Calculated properties

Compound, Symmetry, Functional, "Energy of mixing ΔE_mix (reference states: MgS and MgSe, both in space group Fm-3m) [meV per atom]"
Mg2SeS, P4/mmm, DFT (PBE), 22.40